Q: What does r2SCAN meta-GGA give for H at an interstitial site in amorphous In-Ga-Zn oxide (In:Ga:Zn = 1:2:1 at. ratio) (total charge -1, r(In–H) = 1.78 Å, r(H···O) = 2.58 Å to the nearest O) (remark: a learned potential made the glass; this method's wavenumbers just missed their lab check)?
A: The highest harmonic wavenumber of H is 1546 cm-1 and the Bader charge of H is -0.40 e.

Q: What does ωB97M-V/SMD//B3LYP-D4 with no outer waters give for the aqueous conversion of [In(C2H7NO)(H2O)4]³⁺ (octahedral, singlet, ligand bound by 1 alcohol OH and 1 amine N, protonated at coordinated alcohol O) to [In(C2H7NO)(H2O)5]³⁺ (octahedral, singlet, ligand bound by 1 amine N, protonated at alcohol O) (balanced by liquid water; ligand, in any protonation state: ethanolamine) (remark: not checked against measurements)?
A: The standard Gibbs energy change at 25 °C is 13.6 kJ/mol.

Q: What does r2SCAN with HSE06 band edges give for Nb on Si's site in 4H-SiC (P63mc) (on the 2a site with 4 C neighbours at a mean 1.88 Å) (remark: less sure for a partly filled d or f shell; the host's gap may be too narrow)?
A: The transition level above valence band (+1/0) is 2.26 eV, the transition level below conduction band (+1/0) is 0.88 eV, the transition level above valence band (0/-1) is 2.89 eV and the transition level below conduction band (0/-1) is 0.25 eV.

Q: What does ωB97X-D3(BJ) give for gaseous Hf(OMe)4(CO) (name: carbonyltetramethoxohafnium)?
A: The largest O-Hf-O angle is 113 degrees.

Task: estimate the LAK on r2SCAN geometries result for an In atom (bonded to 6 O at 2.12 to 2.40 Å) in amorphous In-Ga-Zn oxide (In:Ga:Zn = 10:1:1) (defect-free, quenched sample 4) (remark: such values missed their lab check, which had only other elements; a learned potential made the glass).
Answer: quadrupole coupling C_Q of ¹¹⁵In -187 MHz

Task: estimate the HSE06 hybrid DFT result for Fe on In's site in zinc-blende InP (F-43m) (net spin 5 μB at charge 0 and 4 μB at charge -1) (remark: this level is far from its measurements).
Answer: mass-weighted displacement ΔQ between the charge states (0/-1) 1.31 amu^½ Å and largest displacement of an atom between the charge states (0/-1) 0.04 Å

Q: What does ωB97X-D3(BJ) give for gaseous CrO2 (name: chromium dioxide)?
A: The Hirshfeld charge on the Cr atom is 0.87 e, the Hirshfeld charge on each O atom is -0.43 e, the Hirshfeld spin population on the Cr atom is 2.13 and the Hirshfeld spin population on each O atom is -0.07.

Q: What does B2GP-PLYP-D3(BJ)//ωB97X-D3(BJ) give for the gas-phase ion-pair formation e⁻ + GaH3(NHMe2) → GaH3⁻ + HNMe2⁺ + e⁻ (remark: not checked against measurements)?
A: The thermochemical threshold energy at 0 K is 9.04 eV.

Task: estimate the r2SCAN-D4//ωB97X-D3(BJ) result for the gas-phase reaction MoO2Br2 + SiF(OH)(OSiH3)2 → MoO(OSiF(OSiH3)2)(OH)Br2 (second reactant: a molecular model of a silanol beside a fluoride; surface modeled: silica) (remark: not checked against measurements).
Answer: activation enthalpy at 298 K (from separated reactants, singlet path) 47.6 kJ/mol

Q: What does transition-state theory on r2SCAN+rVV10 give for the reaction [C2F3O2]* + HfCl4 → Cl* + [C2F3O2]HfCl3* at a full inhibitor layer of CF3COOH (bound by CF3COOH → C2O2F3* + ½ H2; 6.1 per nm²) on clean copper (111) surface (A = 1.48 nm², P = 10 Pa) (remark: not checked against measurements; from a constrained structure, not a true saddle; the top may be a constrained point on the way into the layer; with estimated vibrations)?
A: The Arrhenius activation energy of the reaction from the adsorbed state (250 °C) is 1.55 eV, the log10 of the prefactor of the reaction from the adsorbed state in s⁻¹ (250 °C) is 13.1, the log10 of the rate constant of the reaction from the adsorbed state in s⁻¹ (250 °C) is -1.9 and the log10 of the reaction probability per collision (250 °C) is -15.7.

Task: estimate the r2SCAN+rVV10 result for tetragonal P42/nmc HfO2 (in-plane cell vectors of the polar phase's (111) plane scaled by -1% biaxial strain, own orientation of lowest energy) (remark: not checked against measurements).
Answer: shortest edge of the pseudocubic cell 5.033 Å, middle edge of the pseudocubic cell 5.035 Å and longest edge of the pseudocubic cell 5.178 Å

Q: What does r2SCAN+rVV10 give for monoclinic (P21/c) Hf0.5Zr0.5O2 with Gd on 3.12% of the cation sites and F on 1.56% of the anion sites (stress-free, one quasi-random Zr16Hf15GdO63F cell)?
A: The mean Bader charge of Gd is 2.21 e, the mean Bader charge of Hf is 2.72 e, the mean Bader charge of Zr is 2.68 e, the mean Bader charge of O is -1.35 e and the mean Bader charge of F is -0.80 e.

Task: estimate the RPBE//rev-vdW-DF2 result for the reaction Al(C2H5)2* + TaI5* → Al(C2H5)2I* + TaI4* on Al-terminated Al3Ta(110) (remark: this method puts whole depositions too far uphill).
Answer: reaction energy (each species adsorbed separately) -1.42 eV

Q: What does HSE06 hybrid DFT give for interstitial oxygen in amorphous gallium zinc oxide (Ga:Zn = 1:2) (site forming a peroxide O–O dimer in charge state 0, first O bound to Zn (1.92, 2.08 Å), second to Ga (1.88 Å) and Zn (2.03 Å), Fermi energy at the conduction band edge, with respect to ½O2) (remark: a learned potential made the glass; not checked against measurements, and a related check on crystals missed; a single hole may be bound too weakly; one site in one model)?
A: The formation energy (charge -1) is -0.27 eV.

Q: What does PBEsol + Boltzmann transport with a constant mean free path give for Ca2MgPd2 (Immm) (r²SCAN geometry, a < b < c setting) (remark: the same calculation in r2SCAN missed its lab check; the mean Hall coefficient's sign depends on the scattering that is assumed)?
A: The apparent carrier density from the size of the mean Hall coefficient at 295 K is 6.92 ×10²² cm⁻³ and the Hall mobility at 295 K per nm of mean free path is 0.620 cm²/(V s).

Q: What does r2SCAN + spin-orbit coupling give for Au3In (Pmmn) (r2SCAN structure, axes a < c < b)?
A: The product ρλ of resistivity and mean free path (constant mean free path, along a) is 8.68 ×10⁻¹⁶ Ω m², the product ρλ of resistivity and mean free path (constant mean free path, along b) is 10.0 ×10⁻¹⁶ Ω m², the product ρλ of resistivity and mean free path (constant mean free path, along c) is 11.2 ×10⁻¹⁶ Ω m² and the product ρλ of resistivity and mean free path (constant mean free path, from the conductivity's mean over directions) is 9.85 ×10⁻¹⁶ Ω m².